Q: What does HSE06-D3(BJ)//r²SCAN+rVV10 give for the reaction O-H* + RuO4 → O-RuO3(OH)* at a full inhibitor layer of butanoic acid (bound by nPrCOOH + OH* → C4H7O2* + H2O; 3.4 per nm²) on amorphous SiO<sub>2</sub> surface with an OH density of 4.1 nm⁻² (in-plane cell area 1.45 nm²) (remark: not checked against measurements; an unconfirmed saddle; one patch of a glass that a learned potential made; the slab has a lower form)?
A: The transition-state energy (relative to the separated reactants) is 1.70 eV, the activation barrier (from the adsorbed state) is 2.24 eV and the shift of the transition-state energy by the inhibitor (inhibited less uninhibited surface, each at its best site) is 0.89 eV.